Calculated properties

We ran CCSD(T)//ωB97X-D3(BJ) on electron attachment to an isolated V(SH)<sub>3</sub> molecule with dissociation into neutral V(SH)<sub>2</sub> and the SH⁻ anion (remark: not checked against measurements; some of this molecule's thresholds have a large triples correction) and found that its thermochemical threshold energy at 0 K is 0.72 eV.